Simulation summary

Hf4NbCN4 (R3m), neutral H interstitial, 30-atom cell | LDA | density of states within about 0.4 eV of the Fermi energy: 0.295 states/eV per atom
SnGaMg₄ (P4/mmm) | HISS | calculated energy band gap: 0.00 eV
Ru2NiCuAl4 (I4mm) | SevenNet-0 (machine-learned potential) | mean atomic volume: 13.0 Å³/atom
Ni₃Pt₃Mo(0001) slab (P6₃/m), film 4.3 angstroms in thickness | PBEsol | surface energy γ: 2.07 J/m2